Simulation summary

We ran rev-vdW-DF2 on RhH(PF3)4 adsorbed on Rh(111) precovered with 7.6 H per nm² (1.57 nm² cell) and found that its nearest-neighbour distance from adsorbate Rh to surface Rh is 2.88 Å, its minimum adsorbate–surface P–Rh distance is 2.25 Å, its minimum adsorbate–surface H–Rh distance is 1.78 Å, its d$_{max}$(Rh-P) within the adsorbate is 2.49 Å, its d$_{max}$(F-P) within the adsorbate is 1.67 Å and its adsorbate Rh–H bond length is 1.81 Å.